DFT results

[DFT (PBE)] AuGaGeSe₄ (space group I4̄): volume = 25.9 Å³ per atom